Simulation summary

1. triclinic C₅H₆ClNO₅ (P-1, No. 2): r2SCAN+rVV10 energy above hull (E_hull) 628 meV/atom, crystal binding energy relative to isolated atoms 4.30 eV per atom, ρ_calc 1.87 g/cm3
2. CaBiO3 (C2/m): r²SCAN energy separation ΔE to the next valence band 1.44 eV
3. orthorhombic NbK₃S₄ (Pnma, No. 62): r2SCAN+rVV10 volume 28.6 Å³/atom
4. triclinic PdMnTlCl₆ (P1, No. 1): r2SCAN+U+rVV10 average atomic basin volume of thallium from Bader analysis 32.2 Å³, average atomic basin volume of manganese from Bader analysis 11.1 Å³, average atomic basin volume of palladium from Bader analysis 19.9 Å³, average atomic basin volume of chlorine from Bader analysis 29.2 Å³
5. ScMg2Zr (P4mm): r²SCAN DOS(EF) 0.39 per eV per atom
6. tetragonal CuK₃Cl₅ (I422, No. 97): r2SCAN+U+rVV10 VBM offset between the two spin channels 0.03 eV, width of the fully spin-polarized energy window above the CBM 4.13 eV
7. trigonal Ag₂YbSe₂ (P-3m1, No. 164): r²SCAN mean interband ε″ (800–2500 nm) 4.7
8. hexagonal Fe₆SrGe₆ (P6/mmm, No. 191): r²SCAN (remark: metallic, and in good metals electrons carry most of the heat) ratio of bulk to shear moduli (K/G) 1.51, speed of sound (longitudinal) 5.34 km/s, transverse wave speed cT 3.17 km/s, mean sound velocity vm 3.51 km/s, characteristic Debye temperature Θ 426 K, theoretical minimum κL 1.1 W/mK
9. monoclinic Y₄Te₂SeS₄ (C2/m, No. 12): r2SCAN with spin–orbit coupling valence-band spin splitting 0.00 meV, α (VB spin splitting) 0.00 eV Å, spin splitting of the conduction band 0.00 meV, coefficient α of the linear-in-k spin splitting in the conduction band 0.00 eV Å
10. MnRh2Ir (P4/mmm): r²SCAN reflectance trough wavelength 420 nm, reflectance at the dip minimum 67 %
11. monoclinic TaLiAs₂O₆ (C2, No. 5): r²SCAN electron effective mass along a direction 3° from [100] 1.4 mₑ, b-axis electron effective mass 3.1 mₑ, me* (3° from c*) 13 mₑ
12. tetragonal TiTl₂BrCl₅ (I4mm, No. 107): r2SCAN+rVV10 average Bader charge of Tl 0.80 e, average Bader charge of Ti 2.08 e, average Bader charge of Br -0.56 e, average Bader charge of Cl -0.62 e
13. orthorhombic PtNiZr (Cmcm, No. 63): r²SCAN volume 15.7 Å³/atom
14. SrBiO2I (Cmcm): r2SCAN shifted to the HSE06 gap static refractive index n(0) 2.13, high-frequency relative permittivity 4.52, 589 nm refractive index 2.20, birefringence in the long-wavelength limit 0.099, birefringence at 589 nm 0.108, Abbe number Vd 22
15. tetragonal GaNi₆Nb (P4/mmm, No. 123): r²SCAN Fermi-level DOS projected onto Nb 4d orbitals (per eV per Nb atom) 0.17, Fermi-level DOS projected onto Ni 3d orbitals (per eV per Ni atom) 0.14, Fermi-level DOS projected onto Ga 4s orbitals (per eV per Ga atom) 0.017, Fermi-level DOS projected onto Ga 4p orbitals (per eV per Ga atom) 0.21
16. YSc2Cu4Si4 (Immm): r²SCAN modulus of rigidity 88.3 GPa, E 214 GPa, Poisson's ratio σ 0.21, ρ_calc 5.32 g/cm3, bulk modulus (K) 123 GPa, universal elastic anisotropy index 0.08